Simulation summary

nickel gold germanide Ni4Au2Ge7 [C2/m] by r2SCAN → interband ε2 (0.5 eV) 71, interband ε2 (0.75 eV) 55, interband ε2 (1 eV) 44, interband ε2 (1.25 eV) 36, interband ε2 (1.5 eV) 33, interband ε2 (2 eV) 27
intermetallic ScRuIrGa [F-43m] by r2SCAN → interband ε2 (0.5 eV) 64, interband ε2 (0.75 eV) 29, interband ε2 (1 eV) 23, interband ε2 (1.25 eV) 11, interband ε2 (1.5 eV) 10, interband ε2 (2 eV) 19
calcium lanthanum nitride CaLa2N2 [Immm] by r2SCAN → interband ε2 (0.5 eV) 11, interband ε2 (0.75 eV) 7.9, interband ε2 (1 eV) 7.1, interband ε2 (1.25 eV) 5.9, interband ε2 (1.5 eV) 5.8, interband ε2 (2 eV) 3.5
Zr5TaN6 [C2/m] by r2SCAN → interband ε2 (3 eV) 1.1, interband ε2 (5 eV) 3.6